First-principles data

We ran r²SCAN on triclinic KNiZr$_{2}$F$_{11}$ in P$\bar{1}$, triclinic and found that its maximum site-projected spin moment is 1.800 Bohr magnetons.
When SnRuSr2O6 in No. 87 (external pressure of 2.5 GPa) is calculated with r²SCAN+rVV10, the maximum site-projected spin moment is 1.509 Bohr magnetons.
We ran PW91+U on Sr2GaMnO5F in Pmmm (remark: not the ground state) and found that its maximum site-projected spin moment is 3.005 Bohr magnetons.
We ran rSCAN on LiCdCoF6 in P-31c (spins ferromagnetic) and found that its maximum site-projected spin moment is 3.210 Bohr magnetons.